Computed values

CCSD(T)//ωB97X-D3(BJ) predicts that the gas-phase dissociative ionization e⁻ + SbO2Cl → SbOCl⁺ + O + 2 e⁻ (remark: not checked against measurements) has a 0 K thermochemical limit for the reaction of 12.40 eV. LAK gives RhScSi [#62] (r2SCAN-relaxed structure, b < a < c) a Sharvin conductance per unit area through the (001) plane of 0.254 ×10¹⁵ S/m², a Sharvin conductance per unit area through the (100) plane of 0.223 ×10¹⁵ S/m², a Sharvin conductance per unit area through the (010) plane of 0.345 ×10¹⁵ S/m², a Sharvin conductance per unit area through the (110) plane of 0.319 ×10¹⁵ S/m², a Sharvin conductance per unit area through the (101) plane of 0.265 ×10¹⁵ S/m² and a Sharvin conductance per unit area through the (011) plane of 0.338 ×10¹⁵ S/m². PBEsol ΔSCF on r2SCAN+rVV10 geometries predicts that an O atom (in C6H19BHfN3O2; bonded to B and Hf; accepting an H bond from O) of the adsorbed product of the step B-O-H* + Hf(NMe2)4 → B-O-Hf(NMe2)3* + HNMe2 (earlier: BCl3 binds at O-H and loses Cl as HCl, then H2O replaces the grafted group's Cl with OH, releasing HCl (twice)) on α-cristobalite SiO2(101) with 4.9 single silanols per nm² (coverage 0.61 per nm²) (remark: not checked against measurements; the product may have lower forms) has an O 1s binding energy shift relative to O bonded to 2 H in gas-phase H2O of -3.02 eV. r²SCAN predicts that the Σ3 (0001) twin boundary in corundum Al2O3 (remark: from thin grains and few k-points, so it can be tenths of an eV off) has a highest occupied level relative to the bulk VBM of 0.13 eV and a lowest empty level relative to the bulk CBM of -0.09 eV.